We ran HSE06 on r2SCAN geometries on a Ga atom (bonded to 4 O at 1.81 to 1.85 Å) in amorphous In-Ga mixed oxide with a molar In-to-Ga ratio of 3:1 (undefected host, quenched structure no. 5) (remark: such values missed their lab check; a learned potential made the glass; the sign means little, as η is near 1) and found that its ⁷¹Ga quadrupolar coupling constant C_Q is -13.4 MHz. We ran LAK on r2SCAN geometries on a Ga atom (bonded to 5 O; to 6 O without the defect; 1.96 Å from the defect) at an O vacancy (charge 0; the missing O was bonded to 3 Ga; nearest metals Ga at 1.5 Å, Ga at 2.0 Å, Ga at 2.1 Å, In at 3.5 Å and Ga at 3.7 Å) in amorphous In-Ga mixed oxide with a molar In-to-Ga ratio of 1:5 (remark: such values missed their lab check; a learned potential made the glass) and found that its ⁷¹Ga quadrupolar coupling constant C_Q is 11.4 MHz. We ran r²SCAN on a Ga atom (bonded to 4 O; 3.06 Å from the defect) at interstitial H (charge -1; as H on metal; nearest metals Ga at 1.5 Å, Zn at 2.8 Å, Zn at 2.9 Å, Ga at 3.1 Å and Ga at 3.2 Å) in amorphous Ga-Zn mixed oxide with a molar Ga-to-Zn ratio of 1:1 (remark: such values missed their lab check; a learned potential made the glass; usually not the lowest form at this charge) and found that its ⁷¹Ga quadrupolar coupling constant C_Q is -21.0 MHz and its asymmetry η_Q of the quadrupole coupling tensor is 0.48. We ran LAK on r2SCAN geometries on a Ga atom (bonded to 4 O; 3.94 Å from the defect) at interstitial H (charge +1; as a hydroxyl; nearest metals Ga at 2.3 Å, Zn at 2.4 Å, Ga at 2.5 Å, Ga at 2.5 Å and Zn at 2.6 Å) in amorphous Ga-Zn mixed oxide with a molar Ga-to-Zn ratio of 2:1 (remark: such values missed their lab check; a learned potential made the glass) and found that its ⁷¹Ga quadrupolar coupling constant C_Q is -21.9 MHz. We ran LAK on r2SCAN geometries on a Ga atom (bonded to 4 O; 2.59 Å from the defect) at interstitial H (charge -1; as H on metal; nearest metals Ga at 1.6 Å, Ga at 2.2 Å, Ga at 2.6 Å, In at 2.8 Å and Ga at 3.1 Å) in amorphous In-Ga mixed oxide with a molar In-to-Ga ratio of 1:2 (remark: such values missed their lab check; a learned potential made the glass; usually not the lowest form at this charge) and found that its ⁷¹Ga quadrupolar coupling constant C_Q is 20.2 MHz. When a Ga atom (bonded to 6 O; 3.21 Å from the defect) at an O vacancy (charge 0; the missing O was bonded to 3 Ga; nearest metals Ga at 1.7 Å, Ga at 1.7 Å, Ga at 2.1 Å, Ga at 3.1 Å and Ga at 3.2 Å) in Ga2O3 in the amorphous state is calculated with r²SCAN (remark: such values missed their lab check; a learned potential made the glass), the ⁷¹Ga quadrupolar coupling constant C_Q is 16.4 MHz and the asymmetry η_Q of the quadrupole coupling tensor is 0.44. When a Ga atom (bonded to 4 O at 1.82 to 1.88 Å) (the lower in coupling of 2 such) in amorphous mixed oxide of indium, gallium and zinc in the atomic proportions 1:2:1 (undefected host, quenched structure no. 8) is calculated with HSE06 on r2SCAN geometries (remark: such values missed their lab check; a learned potential made the glass), the ⁷¹Ga quadrupolar coupling constant C_Q is 13.8 MHz. We ran HSE06 on r2SCAN geometries on a Ga atom (bonded to 4 O; 2.37 Å from the defect) at interstitial H (charge -1; as H on metal; nearest metals In at 1.8 Å, Ga at 2.4 Å, Ga at 2.9 Å, In at 2.9 Å and Zn at 3.0 Å) in amorphous mixed oxide of indium, gallium and zinc in the atomic proportions 3:2:1 (remark: such values missed their lab check; a learned potential made the glass; usually not the lowest form at this charge) and found that its ⁷¹Ga quadrupolar coupling constant C_Q is -30.6 MHz. When a Ga atom (bonded to 6 O; 3.61 Å from the defect) at an O vacancy holding two H (charge +2; as one H on metal and a hydroxyl; the missing O was bonded to 3 Ga; nearest metals Ga at 1.8 Å, Ga at 1.8 Å, Ga at 2.5 Å, Ga at 3.3 Å and Ga at 3.4 Å) in amorphous Ga-Zn mixed oxide with a molar Ga-to-Zn ratio of 5:1 is calculated with r²SCAN (remark: such values missed their lab check; a learned potential made the glass), the ⁷¹Ga quadrupolar coupling constant C_Q is 27.3 MHz and the asymmetry η_Q of the quadrupole coupling tensor is 0.36. We ran r²SCAN on a Ga atom (bonded to 5 O at 1.88 to 2.06 Å) in amorphous mixed oxide of indium, gallium and zinc in the atomic proportions 2:1:2 (undefected host, quenched structure no. 7) (remark: such values missed their lab check; a learned potential made the glass) and found that its ⁷¹Ga quadrupolar coupling constant C_Q is -16.8 MHz and its asymmetry η_Q of the quadrupole coupling tensor is 0.28. When a Ga atom (bonded to 4 O; 3.80 Å from the defect) at an O vacancy holding one H (charge +1; as H on metal; the missing O was bonded to 1 In, 1 Ga and 1 Zn; nearest metals Ga at 1.9 Å, In at 2.1 Å, Zn at 2.2 Å, Ga at 3.5 Å and Zn at 3.6 Å) in amorphous mixed oxide of indium, gallium and zinc in the atomic proportions 1:4:1 is calculated with LAK on r2SCAN geometries (remark: such values missed their lab check; a learned potential made the glass), the ⁷¹Ga quadrupolar coupling constant C_Q is 20.3 MHz. When a Ga atom (bonded to 4 O; to 5 O without the defect; 3.67 Å from the defect) at an O vacancy holding one H (charge +1; as H on metal; the missing O was bonded to 3 In and 1 Ga; nearest metals In at 2.5 Å, In at 2.5 Å, In at 2.7 Å, Ga at 2.7 Å and In at 3.0 Å) in amorphous In-Ga oxide (In:Ga = 1:1) is calculated with r²SCAN (remark: such values missed their lab check; a learned potential made the glass; includes a lasting rearrangement of the glass; the sign means little, as η is near 1), the ⁷¹Ga quadrupolar coupling constant C_Q is -16.1 MHz and the asymmetry η_Q of the quadrupole coupling tensor is 0.93. We ran r²SCAN on a Ga atom (bonded to 4 O; 2.47 Å from the defect) at an O vacancy with one H 2.9 Å away (charge -1; as H on metal; the missing O was bonded to 3 In; the metals nearest to the vacant site are In at 1.9 Å, In at 1.9 Å, In at 2.0 Å, Zn at 2.9 Å and Ga at 3.5 Å) in non-crystalline InGaZnO4 formed by cooling at 3 kelvin per picosecond (remark: such values missed their lab check; a learned potential made the glass; metals trap two of the electrons, and in HSE06 such forms are almost never as stable as charge +1; includes a lasting rearrangement of the glass) and found that its ⁷¹Ga quadrupolar coupling constant C_Q is 27.0 MHz and its asymmetry η_Q of the quadrupole coupling tensor is 0.32. When a Ga atom (bonded to 4 O; 3.26 Å from the defect) at an O vacancy with one H 2.8 Å away (charge -1; as H on metal; the missing O was bonded to 3 In; the metals nearest to the vacant site are In at 1.9 Å, In at 2.0 Å, In at 2.5 Å, In at 3.1 Å and In at 3.2 Å) in amorphous mixed oxide of indium, gallium and zinc in the atomic proportions 4:2:3 is calculated with HSE06 on r2SCAN geometries (remark: such values missed their lab check; a learned potential made the glass; metals trap two of the electrons, and in HSE06 such forms are almost never as stable as charge +1), the ⁷¹Ga quadrupolar coupling constant C_Q is 9.4 MHz. We ran LAK on r2SCAN geometries on a Ga atom (bonded to 5 O; 3.39 Å from the defect) at an O vacancy holding two H (charge 0; as two H on metals; the missing O was bonded to 2 Ga and 1 Zn; nearest metals Zn at 1.7 Å, Ga at 2.3 Å, Ga at 2.3 Å, Zn at 3.4 Å and Ga at 3.4 Å) in amorphous Ga-Zn oxide (Ga:Zn = 1:2) (remark: such values missed their lab check; a learned potential made the glass) and found that its ⁷¹Ga quadrupolar coupling constant C_Q is -17.0 MHz. We ran LAK on r2SCAN geometries on a Ga atom (bonded to 4 O; 3.99 Å from the defect) at interstitial H (charge -1; as a hydroxyl; nearest metals Zn at 2.4 Å, Zn at 2.4 Å, Zn at 2.5 Å, Zn at 2.8 Å and In at 2.9 Å) in amorphous mixed oxide of indium, gallium and zinc in the atomic proportions 1:1:2 (remark: such values missed their lab check; a learned potential made the glass; it may ionize in a larger cell; metals trap two of the electrons, and in HSE06 such forms are almost never as stable as charge +1; includes a lasting rearrangement of the glass) and found that its ⁷¹Ga quadrupolar coupling constant C_Q is -11.3 MHz. We ran r²SCAN on a Ga atom (neighbours O at 1.84, 1.86 and 1.93 Å; H at 1.58 Å; nearest metal In at 2.90 Å; 1.58 Å from the defect) at an O vacancy with one H 6.0 Å away (charge -1; as H on metal; the missing O was bonded to 1 In and 2 Ga; the metals nearest to the vacant site are In at 2.0 Å, Zn at 2.3 Å, Ga at 2.5 Å, Ga at 3.0 Å and In at 3.1 Å) in amorphous mixed oxide of indium, gallium and zinc in the atomic proportions 2:3:1 (remark: such values missed their lab check; a learned potential made the glass; it may ionize in a larger cell; metals trap two of the electrons, and in HSE06 such forms are almost never as stable as charge +1; the sign means little, as η is near 1) and found that its ⁷¹Ga quadrupolar coupling constant C_Q is -20.7 MHz and its asymmetry η_Q of the quadrupole coupling tensor is 0.92. We ran HSE06 on r2SCAN geometries on a Ga atom (bonded to 4 O at 1.82 to 1.89 Å) (the lower in coupling of 2 such) in amorphous mixed oxide of indium, gallium and zinc in the atomic proportions 1:3:2 (undefected host, quenched structure no. 8) (remark: such values missed their lab check; a learned potential made the glass; the sign means little, as η is near 1) and found that its ⁷¹Ga quadrupolar coupling constant C_Q is -22.4 MHz. We ran HSE06 on r2SCAN geometries on a Ga atom (bonded to 4 O; 3.66 Å from the defect) at an O vacancy (charge +2; the missing O was bonded to 1 In and 2 Ga; nearest metals Ga at 2.1 Å, Ga at 2.2 Å, In at 2.3 Å, Ga at 3.2 Å and In at 3.5 Å) in amorphous In-Ga mixed oxide with a molar In-to-Ga ratio of 2:1 (remark: such values missed their lab check; a learned potential made the glass) and found that its ⁷¹Ga quadrupolar coupling constant C_Q is -22.8 MHz. When a Ga atom (bonded to 4 O at 1.77 to 1.88 Å) in amorphous mixed oxide of indium, gallium and zinc in the atomic proportions 1:3:6 (undefected host, quenched structure no. 6) is calculated with HSE06 on r2SCAN geometries (remark: such values missed their lab check; a learned potential made the glass; the sign means little, as η is near 1), the ⁷¹Ga quadrupolar coupling constant C_Q is -17.2 MHz. When a Ga atom (with a share of the trapped electrons; neighbours O at 1.85, 1.85 and 1.90 Å; nearest metal Zn at 2.53 Å; 2.56 Å from the defect) at interstitial H (charge -1; as a hydroxyl; nearest metals Zn at 2.3 Å, Zn at 2.4 Å, Zn at 2.6 Å, Ga at 2.6 Å and Zn at 2.6 Å) in amorphous Ga-Zn mixed oxide with a molar Ga-to-Zn ratio of 1:5 is calculated with HSE06 on r2SCAN geometries (remark: such values missed their lab check; a learned potential made the glass; metals trap two of the electrons, and in HSE06 such forms are almost never as stable as charge +1; includes a lasting rearrangement of the glass), the ⁷¹Ga quadrupolar coupling constant C_Q is 9.3 MHz and the asymmetry η_Q of the quadrupole coupling tensor is 0.77.